La2Co2In (space group Immm) by DFT (r2SCAN) (remark: With all its spins parallel, the crystal lies 0.81 meV per spin above this order in r2SCAN, which is far less than in the model. So its spins don't follow the model, and none of these values can be relied on) => average spin moment per Co atom including induced moments 0.87 μ_B
orthorhombic Mo-Co-Zn compound MoCo2Zn2 (space group Cmmm, no. 65) by DFT (r2SCAN) => average spin moment per Co atom including induced moments 1.26 μ_B
Ruddlesden-Popper Sr2FeO4 by DFT (r2SCAN) => average spin moment per Fe atom including induced moments 3.8 μ_B
Pr2NiO4 (space group P42/ncm) by DFT (r2SCAN) => average spin moment per Ni atom including induced moments 1.83 μ_B
hexagonal calcium ruthenium oxide (CaRuO3) (space group P6322, no. 182) by DFT (r2SCAN) => average spin moment per Ru atom including induced moments 1.29 μ_B
tetragonal gallium chromium titanium oxide (GaCrTiO6) (space group P42nm, no. 102) by r2SCAN+U => average spin moment per Cr atom including induced moments 1 μ_B
monoclinic sodium manganese bromide (Na2Mn2Br7) (space group C2/m, no. 12) by r2SCAN+U+rVV10 => average spin moment per Mn atom including induced moments 4.5 μ_B
monoclinic Gd2Si2O7 (space group P21/c, no. 14) by DFT (r2SCAN) => average spin moment per Gd atom including induced moments 7 μ_B
LaMnInTe3 (space group Cmcm) by DFT (r2SCAN) => average spin moment per Mn atom including induced moments 4.91 μ_B
tetragonal Ca3Fe2O5Br2 (space group I4/mmm, no. 139) by DFT (r2SCAN) => average spin moment per Fe atom including induced moments 4.58 μ_B
tetragonal V-Mn-Rh compound V4Mn3Rh (space group P4/mmm, no. 123) by DFT (r2SCAN) (remark: may be wrong, to judge by measurements) => average spin moment per V atom including induced moments 2.15 μ_B
monoclinic aluminum chromium selenide (AlCrSe3) (space group P21/m, no. 11) by r2SCAN+rVV10 => average spin moment per Cr atom including induced moments 3 μ_B